{"compound": "FeCoSi", "space_group": "P-62m", "method": "DFT-r2SCAN", "elastic constant C13 [GPa]": 164.5, "elastic constant C33 [GPa]": 262.6, "elastic constant C44 [GPa]": 136.7, "largest spin moment on one atom [μB]": 2.597, "Poisson's ratio (Hill average)": 0.287, "longitudinal speed of sound in a polycrystal [km/s]": 6.986}
{"compound": "BaVNiP₂", "space_group": "#119", "method": "DFT-r2SCAN", "elastic constant C13 [GPa]": 51.22, "elastic constant C33 [GPa]": 108.7, "elastic constant C44 [GPa]": 38.99, "largest spin moment on one atom [μB]": 1.267, "Poisson's ratio (Hill average)": 0.259, "longitudinal speed of sound in a polycrystal [km/s]": 5.112}
{"compound": "Ru3Ni", "space_group": "P-6m2", "method": "DFT-PBEsol", "elastic constant C13 [GPa]": 171.6, "elastic constant C33 [GPa]": 563.1, "elastic constant C44 [GPa]": 129.6, "Poisson's ratio (Hill average)": 0.276, "longitudinal speed of sound in a polycrystal [km/s]": 6.659, "transverse speed of sound in a polycrystal [km/s]": 3.705}
{"compound": "LaAuAs", "space_group": "P3m1", "method": "DFT-PBEsol", "elastic constant C13 [GPa]": 66.62, "elastic constant C33 [GPa]": 92.51, "elastic constant C44 [GPa]": 52.57, "Poisson's ratio (Hill average)": 0.288, "longitudinal speed of sound in a polycrystal [km/s]": 3.901, "transverse speed of sound in a polycrystal [km/s]": 2.128}
{"compound": "Zr₂NbAg", "space_group": "#123", "method": "DFT-PBEsol", "elastic constant C13 [GPa]": 99.84, "elastic constant C33 [GPa]": 130.4, "elastic constant C44 [GPa]": 60.04, "Poisson's ratio (Hill average)": 0.371, "longitudinal speed of sound in a polycrystal [km/s]": 4.496, "transverse speed of sound in a polycrystal [km/s]": 2.037}
{"compound": "CsTlCl₂", "space_group": "#160", "method": "DFT-PBEsol", "elastic constant C13 [GPa]": 15.11, "elastic constant C33 [GPa]": 30.45, "elastic constant C44 [GPa]": 10.96, "Poisson's ratio (Hill average)": 0.339}
{"compound": "NbSeTe", "space_group": "#160", "method": "rVV10", "elastic constant C13 [GPa]": 12.87, "elastic constant C33 [GPa]": 55.31, "elastic constant C44 [GPa]": 11.14, "Poisson's ratio (Hill average)": 0.270}
{"compound": "Cu₂ZnBr₄", "space_group": "#121", "method": "DFT-PBEsol", "elastic constant C13 [GPa]": 19.88, "elastic constant C33 [GPa]": 33.06, "elastic constant C44 [GPa]": 17.21, "Poisson's ratio (Hill average)": 0.292, "longitudinal speed of sound in a polycrystal [km/s]": 2.798, "transverse speed of sound in a polycrystal [km/s]": 1.518}
{"compound": "CsLi₂BiBr₆", "space_group": "#148", "method": "DFT-PBEsol", "elastic constant C13 [GPa]": 6.18, "elastic constant C33 [GPa]": 19.92, "elastic constant C44 [GPa]": 4.11, "Poisson's ratio (Hill average)": 0.286, "longitudinal speed of sound in a polycrystal [km/s]": 2.311, "transverse speed of sound in a polycrystal [km/s]": 1.266}
{"compound": "Cs₃Au₂I", "space_group": "#123", "method": "DFT-PBEsol", "elastic constant C13 [GPa]": 9.14, "elastic constant C33 [GPa]": 21.58, "elastic constant C44 [GPa]": 8.83, "Poisson's ratio (Hill average)": 0.252}
{"compound": "ZrMo₂O₈", "space_group": "#164", "method": "r2SCAN+D3(BJ)", "elastic constant C13 [GPa]": 25.04, "elastic constant C33 [GPa]": 11.93}
{"compound": "InAl₃As₃Sb", "space_group": "#160", "method": "DFT-PBEsol", "elastic constant C13 [GPa]": 34.21, "elastic constant C33 [GPa]": 120.5, "elastic constant C44 [GPa]": 28.33, "Poisson's ratio (Hill average)": 0.277, "Vickers hardness (empirical estimate) [GPa]": 4.896, "longitudinal speed of sound in a polycrystal [km/s]": 4.908}
{"compound": "SrMgAgZn", "space_group": "#160", "method": "DFT-PBEsol", "elastic constant C13 [GPa]": 18.35, "elastic constant C33 [GPa]": 41.56, "elastic constant C44 [GPa]": 12.73, "Poisson's ratio (Hill average)": 0.290, "longitudinal speed of sound in a polycrystal [km/s]": 3.563, "transverse speed of sound in a polycrystal [km/s]": 1.938}
{"compound": "Sr₂IrZn", "space_group": "#160", "method": "DFT-PBEsol", "elastic constant C13 [GPa]": 8.98, "elastic constant C33 [GPa]": 23.97, "elastic constant C44 [GPa]": 4.44, "Poisson's ratio (Hill average)": 0.321}
{"compound": "NaIn₂BiI₆", "space_group": "#146", "method": "DFT-PBEsol", "elastic constant C13 [GPa]": 11.66, "elastic constant C33 [GPa]": 13.00, "elastic constant C44 [GPa]": 4.17, "Poisson's ratio (Hill average)": 0.414}
{"compound": "Na₅BrI₄", "space_group": "#139", "method": "DFT-PBEsol", "elastic constant C13 [GPa]": 7.85, "elastic constant C33 [GPa]": 37.21, "elastic constant C44 [GPa]": 7.16, "Poisson's ratio (Hill average)": 0.269, "longitudinal speed of sound in a polycrystal [km/s]": 2.865, "transverse speed of sound in a polycrystal [km/s]": 1.610}
{"compound": "Fe6Co3Pt2Ni", "space_group": "P4mm", "method": "DFT-r2SCAN", "remark": "doubtful: it relaxed to a cell whose proportions differ from the given one's by over 8%", "elastic constant C13 [GPa]": 177.6, "elastic constant C33 [GPa]": 240.7, "elastic constant C44 [GPa]": 122.5, "largest spin moment on one atom [μB]": 3.364, "Poisson's ratio (Hill average)": 0.324}
{"compound": "Hf₂AsP", "space_group": "#166", "method": "DFT-PBEsol", "elastic constant C13 [GPa]": 110.8, "elastic constant C33 [GPa]": 210.5, "elastic constant C44 [GPa]": 119.5, "Poisson's ratio (Hill average)": 0.273, "longitudinal speed of sound in a polycrystal [km/s]": 4.815, "transverse speed of sound in a polycrystal [km/s]": 2.692}
{"compound": "Mn₂Co₃Ge", "space_group": "#164", "method": "DFT-PBEsol", "elastic constant C13 [GPa]": 126.8, "elastic constant C33 [GPa]": 428.2, "elastic constant C44 [GPa]": 94.03, "largest spin moment on one atom [μB]": 2.908, "Poisson's ratio (Hill average)": 0.295, "longitudinal speed of sound in a polycrystal [km/s]": 6.483}
{"compound": "Cd₄SSe₂Te", "space_group": "#121", "method": "DFT-PBEsol", "elastic constant C13 [GPa]": 45.23, "elastic constant C33 [GPa]": 62.75, "elastic constant C44 [GPa]": 22.76, "Poisson's ratio (Hill average)": 0.362, "longitudinal speed of sound in a polycrystal [km/s]": 3.591, "transverse speed of sound in a polycrystal [km/s]": 1.670}
{"compound": "KGaPH", "space_group": "#156", "method": "DFT-PBEsol", "elastic constant C13 [GPa]": 19.48, "elastic constant C33 [GPa]": 41.45, "elastic constant C44 [GPa]": 24.35, "Poisson's ratio (Hill average)": 0.223}
{"compound": "CoPdNi3", "space_group": "R3m", "method": "DFT-PBEsol", "elastic constant C13 [GPa]": 128.0, "elastic constant C33 [GPa]": 400.1, "elastic constant C44 [GPa]": 81.75, "largest spin moment on one atom [μB]": 1.762, "Poisson's ratio (Hill average)": 0.305, "longitudinal speed of sound in a polycrystal [km/s]": 5.981}
{"compound": "CoPt₂Ni₂", "space_group": "#160", "method": "DFT-PBEsol", "elastic constant C13 [GPa]": 148.8, "elastic constant C33 [GPa]": 394.3, "elastic constant C44 [GPa]": 75.72, "largest spin moment on one atom [μB]": 1.878, "Poisson's ratio (Hill average)": 0.316, "longitudinal speed of sound in a polycrystal [km/s]": 5.092}
{"compound": "CdAt₂", "space_group": "#164", "method": "rev-vdW-DF2", "elastic constant C13 [GPa]": 9.44, "elastic constant C33 [GPa]": 21.75, "elastic constant C44 [GPa]": 5.00, "Poisson's ratio (Hill average)": 0.304}
{"compound": "MnRh2Al3", "space_group": "P4/mmm", "method": "DFT-PBEsol", "elastic constant C13 [GPa]": 131.3, "elastic constant C33 [GPa]": 248.2, "elastic constant C44 [GPa]": 128.0, "largest spin moment on one atom [μB]": 1.753, "Poisson's ratio (Hill average)": 0.265, "longitudinal speed of sound in a polycrystal [km/s]": 6.640}
{"compound": "SrHfP₂", "space_group": "#160", "method": "DFT-PBEsol", "elastic constant C13 [GPa]": 52.60, "elastic constant C33 [GPa]": 168.9, "elastic constant C44 [GPa]": 53.22, "Poisson's ratio (Hill average)": 0.261, "longitudinal speed of sound in a polycrystal [km/s]": 4.820, "transverse speed of sound in a polycrystal [km/s]": 2.739}
{"compound": "La3SeO3", "space_group": "R-3", "method": "DFT-PBEsol", "elastic constant C13 [GPa]": 52.57, "elastic constant C33 [GPa]": 126.9, "elastic constant C44 [GPa]": 49.51, "Poisson's ratio (Hill average)": 0.283}
{"compound": "HfPtNiZn", "space_group": "#119", "method": "DFT-PBEsol", "elastic constant C13 [GPa]": 168.8, "elastic constant C33 [GPa]": 269.9, "elastic constant C44 [GPa]": 79.35, "Poisson's ratio (Hill average)": 0.382}
{"compound": "CaPb₂Te₃", "space_group": "#164", "method": "DFT-PBEsol", "elastic constant C13 [GPa]": 33.90, "elastic constant C33 [GPa]": 63.82, "elastic constant C44 [GPa]": 39.17, "Poisson's ratio (Hill average)": 0.261, "longitudinal speed of sound in a polycrystal [km/s]": 3.285, "transverse speed of sound in a polycrystal [km/s]": 1.868}
{"compound": "FeMn2CoNi8", "space_group": "P-31m", "method": "DFT-r2SCAN", "elastic constant C13 [GPa]": 101.8, "elastic constant C33 [GPa]": 371.5, "elastic constant C44 [GPa]": 62.81, "largest spin moment on one atom [μB]": 3.547, "Poisson's ratio (Hill average)": 0.318, "longitudinal speed of sound in a polycrystal [km/s]": 5.801}
{"compound": "Cs₂NiBrCl₅", "space_group": "#107", "method": "DFT-PBEsol", "elastic constant C13 [GPa]": 8.39, "elastic constant C33 [GPa]": 16.29, "elastic constant C44 [GPa]": 7.25, "median energy of the optical transitions [eV]": 3.651, "Poisson's ratio (Hill average)": 0.271}
{"compound": "MgTaRh2", "space_group": "I4/mmm", "method": "DFT-PBEsol", "elastic constant C13 [GPa]": 180.8, "elastic constant C33 [GPa]": 269.3, "elastic constant C44 [GPa]": 100.7, "Poisson's ratio (Hill average)": 0.330, "longitudinal speed of sound in a polycrystal [km/s]": 5.231, "transverse speed of sound in a polycrystal [km/s]": 2.638}